First-principles data

The band of the C-H stretch of CH3 bonded to Al and Hf (the lower in wavenumber of 2 such; one mode per cell) at the reacting site after the step O-H* + AlMe3 → O-AlMe2* + CH4 on hydroxylated m-HfO2(-111) with 2.3 terminal and 2.3 bridging OH groups per nm² (computational cell 1.3 nm² in area) was studied in r2SCAN+rVV10 (remark: such values missed their lab check in r2SCAN+rVV10; the product may have lower forms), where its ω_harm equals 2936 1/cm, its anharmonic wavenumber ν̃_anh (Morse approximation) equals 2807 1/cm and its harmonic frequency ω of the deuterated analog (D for H) equals 2126 1/cm.
The band of the bend of OH bonded to Si (mixed with the Si-O stretch of OH bonded to Si; motion of the slab's own bonds; the lower in wavenumber of 2 such; one mode per cell) at the reacting site before the step O-MoCl4* + BEt3 → O-MoEtCl3* + BEt2Cl (earlier: MoCl5 binds at O-H and loses Cl as HCl) on Q³ α-cristobalite SiO2(101) surface (4.9 SiOH nm⁻²) (computational cell 1.6 nm² in area) was studied in rev-vdW-DF2 (remark: such values missed their lab check in r2SCAN+rVV10), where its ω_harm equals 874 1/cm.
The H(i)–Mg(Al) center in wurtzite aluminum nitride (space group P6_3mc) (charge 0, Cs symmetry, local vibrational mode: the 2nd highest of 3, a bend or wag of H across its bond to N) was studied in PBEsol at r2SCAN's lattice, where its harmonic vibrational wavenumber equals 983 1/cm.
Within r2SCAN+rVV10, the band of the symmetric Ge-B stretch of BH2 bonded to two Ge (one mode per cell) at the reacting site after the step B2H6(g) → BH3* + BH3(g) (at the two atoms of one dimer (bare Ge and bare Ge)) on otherwise H-passivated Ge(001)-(2×1) surface (computational cell 2.6 nm² in area) (remark: the product may have lower forms) is found to have an ω_harm of 464 1/cm and a harmonic frequency ω of the deuterated analog (D for H) of 438 1/cm.
Within r2SCAN+rVV10, the band of the wag of NH2 bonded to Ge (mixed with the Ge-N stretch of NH2 bonded to Ge; one mode per cell) at the reacting site after the step NH3(g) → NH2* + H* (at the two atoms of one dimer (bare Ge and bare Ge)) on otherwise H-covered Si(001)-2×1 (2.4 nm² cell) (remark: the product may have lower forms) is found to have an ω_harm of 526 1/cm and a harmonic frequency ω of the deuterated analog (D for H) of 429 1/cm.
The band of the bend of CH bonded to two C (the 6th highest in wavenumber of 6 such; 2 modes per cell) at the reacting site after the step RuCp2 → Ru(C5H5)* + C5H5* on Al(111) with no preadsorbed species (computational cell 1.1 nm² in area) was studied in rev-vdW-DF2 (remark: such values missed their lab check in r2SCAN+rVV10; the product may have lower forms), where its intensity-weighted average harmonic wavenumber equals 736 1/cm.
The v(In)–N(P) center in zinc-blende indium phosphide (space group F-43m) (charge -3, C3v symmetry, local vibrational mode: the highest of 2, 2-fold degenerate) was studied in RPBE at r2SCAN's lattice, where its harmonic wavenumber for a supercell of 64 lattice sites with single-k-point sampling equals 545 1/cm.
Within RPBE at r2SCAN's lattice, the H(i)–v(O) center in bixbyite scandium oxide (charge +1, C1 symmetry, local vibrational mode: the highest of 3) (remark: the H fills the vacancy) is found to have a harmonic vibrational wavenumber of 1147 1/cm.
The band of the N-H stretch of weakly hydrogen-bonded NH bonded to two Si (one mode per cell) at the reacting site before the step N-H* + N-HfCl3* → (N)2HfCl2* + HCl (earlier: HfCl4 binds at N-H and loses Cl as HCl) on β-Si3N4(0001) with 6.0 NH2 and 6.0 NH per nm² (1.5 nm² cell) was studied in DFT (PBEsol) (remark: such values missed their lab check in r2SCAN+rVV10), where its ω_harm equals 3383 1/cm.
Within PBEsol at r2SCAN's lattice, Ga on As's site next to interstitial Li in zinc-blende GaAs (space group F-43m) (charge -1, C3v symmetry, local vibrational mode: the highest of 3, mainly a stretch of Ga-Li) is found to have a harmonic wavenumber for a supercell of 64 lattice sites with single-k-point sampling of 410 1/cm.
The band of the Ge-H stretch of GeH bonded to Ge and two Si (one mode per cell) at the reacting site before the step O-H* + Hf(NMe2)4 → O-Hf(NMe2)3* + HNMe2 on Si0.5Ge0.5(100) with each dimer bearing OH at its Si end and H at its Ge end, on alternating sides from dimer to dimer along the row (computational cell 1.2 nm² in area) was studied in rev-vdW-DF2 (remark: one random arrangement of the alloy), where its ω_harm equals 1948 1/cm.
The band of the Co-S stretch of S bonded to C and three Co (mixed with the skeletal bend at S bonded to C and three Co; skeletal bend at Co bonded to 9 Co and S; the higher in wavenumber of 2 such; one mode per cell) at the reacting site after the step EtSH → SEt* + H* (EtSH dissociates at a bond to H) on Co(0001) with no preadsorbed species (computational cell 0.8 nm² in area) was studied in rev-vdW-DF2 (remark: such values missed their lab check in r2SCAN+rVV10; the product may have lower forms), where its ω_harm equals 374 1/cm.
N on C's site next to interstitial H in 3C-SiC (space group F-43m) (3C polytype, charge 0, C2v symmetry, local vibrational mode: the 4th highest of 4, in a phonon gap) was studied in r2SCAN meta-GGA (remark: its lab check passed, but had no case like this), where its harmonic vibrational wavenumber equals 671 1/cm.
Al on Zn's site next to Li on Zn's site in zinc-blende ZnSe (space group F-43m) (charge 0, Cs symmetry, local vibrational mode: the 2nd highest of 6) was studied in r2SCAN meta-GGA, where its harmonic vibrational wavenumber equals 390 1/cm, its harmonic wavenumber for a supercell of 64 lattice sites with single-k-point sampling equals 398 1/cm and its harmonic wavenumber ν̃ of the ⁶Li-labeled defect (⁶Li replacing ⁷Li) equals 420 1/cm.
Within rev-vdW-DF2, the band of the C-C stretch of CH bonded to two C, Mo and Pt (mixed with the bend of CH bonded to two C and three Mo; skeletal bend at CH bonded to two C and three Mo; the lower in wavenumber of 2 such; one mode per cell) at the reacting site after the step Pt(MeCp)Me3 → Pt(MeCp)Me2* + Me* on bare Mo(110) (1.1 nm² cell) (remark: such values missed their lab check in r2SCAN+rVV10; other bonds also changed, which the equation doesn't show; the product may have lower forms) is found to have an ω_harm of 751 1/cm.
The band of the bend of OH bonded to two Al (the 4th highest in wavenumber of 4 such; one mode per cell) at the reacting site before the step Ru(chd)(CO)3 → Ru(chd)(CO)2* + CO (chd = 1,3-cyclohexadiene) on hydroxylated α-Al2O3(0001), with 15.3 bridging OH per nm² (1.4 nm² cell) was studied in DFT (PBEsol) (remark: such values missed their lab check in r2SCAN+rVV10; less sure, as it couples to atoms that were held), where its ω_harm equals 737 1/cm.
The band of the symmetric C-H stretch of CH3 bonded to Si (3 modes per cell) at the reacting site after the step S-H* + SiMe3(NMe2) → S-SiMe3* + HNMe2 on (110) face of zinc-blende ZnS covered with one H2S per outermost zinc atom, with one in three molecules dissociated into SH and H (computational cell 1.2 nm² in area) was studied in r2SCAN+rVV10 (remark: the product may have lower forms), where its intensity-weighted average harmonic wavenumber equals 3012 1/cm, its anharmonic wavenumber ν̃_anh (Morse approximation) equals 2885 1/cm and its harmonic frequency ω of the deuterated analog (D for H) equals 2164 1/cm.
Within r2SCAN+rVV10, the band of the Ga-O stretch of OH bonded to Ga and Mo (one mode per cell) at the reacting site before the step O-MoO2Cl* + H2O → O-MoO2(OH)* + HCl (earlier: MoO2Cl2 binds at O-H and loses Cl as HCl) on a-InGaZnO4 terminated by OH at an areal density of 6.9 nm⁻² (computational cell 1.2 nm² in area) (remark: such values missed their lab check in r2SCAN+rVV10; one small patch, and a learned potential made the glass) is found to have an ω_harm of 587 1/cm and a harmonic frequency ω of the deuterated analog (D for H) of 558 1/cm.
Within r2SCAN meta-GGA, the Be(Ga) defect in zinc-blende gallium antimonide (space group F-43m) (charge -1, Td symmetry, local vibrational mode: the only one, 3-fold degenerate) is found to have a harmonic vibrational wavenumber of 435 1/cm and a harmonic wavenumber for a supercell of 64 lattice sites with single-k-point sampling of 422 1/cm.
The band of the symmetric Mo-O stretch of O bonded to Mo and two Ti (mixed with the Mo-O stretch of O bonded to Mo and Ti; one mode per cell) at the reacting site after the step MoO2Cl2 → MoO2Cl* + Cl* on uncovered rutile TiO2(110) slab (computational cell 1.1 nm² in area) was studied in DFT (PBEsol) (remark: such values missed their lab check in r2SCAN+rVV10; the product may have lower forms; less sure, as it couples to atoms that were held), where its ω_harm equals 650 1/cm.
The band of the symmetric C-H stretch of CH2 bonded to C and Ir (one mode per cell) at the reacting site after the step Ru(EtCp)2 → C14H17Ru* + H* (Ru(EtCp)2 dissociates at a C-H bond of an ethyl's CH3) on Ir(111), with a quarter layer of O in fcc hollows (2×2) (computational cell 1.0 nm² in area) was studied in DFT (PBEsol) (remark: such values missed their lab check in r2SCAN+rVV10; the product may have lower forms), where its ω_harm equals 2935 1/cm.
Within rev-vdW-DF2, the band of the bend of SiH bonded to three Ge (2 modes per cell) at the reacting site before the step H* + H* → H2(g) (at neighbouring atoms of two dimers in one row (Si-H and Si-H)) on otherwise clean Si0.25Ge0.75(001)-2×1 (computational cell 2.5 nm² in area) is found to have an intensity-weighted average harmonic wavenumber of 572 1/cm.
The Hf(La)–Al(La) center in hexagonal lanthanum oxide (space group P-3m1) (charge +1, C1 but nearly Cs symmetry, local vibrational mode: the highest of 5, mainly a stretch of O-Al) was studied in r2SCAN meta-GGA (remark: its lab check passed, but had no case like this), where its harmonic vibrational wavenumber equals 702 1/cm and its harmonic wavenumber after ¹⁶O → ¹⁸O isotopic substitution of one oxygen atom 1.81 Å from the defect's aluminum equals 675 1/cm.
Within rev-vdW-DF2, the band of the C-H stretch of CH3 bonded to three Ru (the lower in wavenumber of 2 such; one mode per cell) at the reacting site after the step AlMe3 → AlMe2* + Me* on Ru(0001), with a quarter layer of O in hcp hollows (2×2) (1.0 nm² cell) (remark: such values missed their lab check in r2SCAN+rVV10; the product may have lower forms) is found to have an ω_harm of 2485 1/cm.